Calculations on zinc tantalate(001) surface (C2, No. 5) (17.5 Å film) with PBE yield a calculated energy gap of 3.9 eV. In the lab, bulk ZnTa2O6 (Pbcn) shows a band gap of 4.36 eV.

Calculations on neutral antisite phosphorus on the lithium sublattice (P_Li) in LiPS3 (C2/m, No. 12) (30-atom cell) with PBEsol yield a calculated largest eigenvalue gap in the neighborhood of the Fermi level of 0.868 eV and a calculated ε(lowest unoccupied) − ε(highest occupied) of 0.868 eV.

With PW91, we obtain for LiPSe2 (Cc, No. 9) an average electron effective mass of 0.39 m0.

Calculations on a slab model of the (001) surface of cadmium oxide (about 7 Å thick, with Mn for the outermost Cd) with PBE yield a mean density of states in a window of roughly ±0.2 eV centred on EF of 0.068 states/eV per atom, a spin polarization around the Fermi energy of 97.71 % and a maximum local spin moment of 4.893 μ_B.

Calculations on Lu2ScAlO6 (R3, No. 146) with PBEsol (remark: doubtful) yield a lattice constant c of 14.04 Å.

With revPBE, we obtain for the (001) surface of EuTe (Fm-3m) (9.6 Å film) a maximum local spin moment of 7.040 μ_B.

Calculations on SrMgHfTiO6 (Pmmm, No. 47) with MACE-MPA-0 (machine-learned potential) yield a heat of formation of -3.0 eV atom⁻¹.

With vdW-DF-cx, we obtain for hafnium indium carbide MAX phase a mean density of states in a window of roughly ±0.4 eV centred on EF of 0.277 states/eV per atom.